First-principles data

| compound | space group | case | method | remark | result |
|---|---|---|---|---|---|
| (110) tetragonal HfNbC2 surface | P4/mmm, no. 123 | 9.1 Å thin film | r2SCAN | - | mean distance to the nearest neighbour 2.197 Å; distance between the film's outermost nuclei 6.852 Å; shortest distance between two atoms 2.057 Å |
| tetragonal Fe2SSe | P4mm, no. 99 | two-dimensional structure, 3 layers thick | PBE+D3(BJ) | doubtful | mean distance to the nearest neighbour 2.188 Å; height between the outermost atoms 12.84 Å; mean spacing of the layers 5.119 Å |
| rhombohedral BiSbTe2Se | R3m, no. 160 | two-dimensional structure, 3 layers thick | PBE+D3(BJ) | - | mean distance to the nearest neighbour 2.981 Å; height between the outermost atoms 27.01 Å; mean spacing of the layers 9.844 Å |
| (11-20) trigonal Cs2AgGaCl6 surface | P-3m1, no. 164 | 7.4 Å thin film | PBE | - | mean distance to the nearest neighbour 2.603 Å; distance between the film's outermost nuclei 6.886 Å; shortest distance between two atoms 2.395 Å |
| tetragonal CuSnO2 | P4mm, no. 99 | two-dimensional structure, 2 layers thick | PBE+D3(BJ) | - | mean distance to the nearest neighbour 2.027 Å; height between the outermost atoms 5.872 Å; mean spacing of the layers 4.326 Å |
| (110) cubic ZrOs surface | Pm-3m, no. 221 | 7.0 Å thin film | PBE | - | mean distance to the nearest neighbour 2.787 Å; distance between the film's outermost nuclei 4.695 Å; shortest distance between two atoms 2.728 Å |
| HfB2 | - | (11-20)-oriented slab, approximately 8 Å thick, with Lu on the outermost Hf sites | PBEsol | - | mean distance to the nearest neighbour 1.977 Å; height between the outermost atoms 6.776 Å; distance from a replaced site to the nearest atom of the rest of the film 2.579 Å |
| Co | - | (111)-oriented slab, approximately 8 Å thick, with Ru on the outermost Co sites | PBE | - | mean distance to the nearest neighbour 2.495 Å; height between the outermost atoms 6.266 Å; distance from a replaced site to the nearest atom of the rest of the film 2.555 Å |